Simulation summary

## Nb2MoWS6Se2 [P1]
r²SCAN-L results
remark: doubtful: it includes the strain energy of another functional's geometry
NbMoS3Se–NbWS3Se mixing energy (Cm endmembers as reference): -1.288 meV atom⁻¹

## BaSrCdPBi [Cmc2_1], (100) face, 6.9 Å film
PBEsol results
conduction band minimum below the vacuum level: 3.31 eV